Simulation summary

crystal  symmetry  case  functional  result
Co5GaAs  No. 123  -  PET-OMat-S (machine-learned potential)  softest optical mode frequency at q = 0 (negative if unstable) 104.2 1/cm
In5Ga3Se7S  No. 156  at 1 GPa  r2SCAN+D3(BJ)  V/N 26.4 Å3/atom